Computed values

Crystal  Case  Functional  Remark  Fermi level above the monoclinic HfO₂ VBM at which charge states +1 and 0 have equal formation energy [eV]  ε(+1/0) below the conduction band minimum of monoclinic HfO₂ [eV]  Thermodynamic charge-state transition energy (+1/0) measured from the valence band top of amorphous SiO₂ [eV]  Conduction band minimum of amorphous SiO₂ minus the (+1/0) charge transition level [eV]
near-interface O interstitial in the m-HfO₂(001)/a-SiO₂ stack  2.2 Å into the monoclinic HfO2 from interface 1, bonded to 2 Hf + 1 O at charge +2, bonded to 2 Hf + 1 Si at charge -2  HSE06  one site in one model; the defect moves or rebonds away from this site; its depth differs with its charge; this method missed its lab check  1.92  3.76  2.47  5.01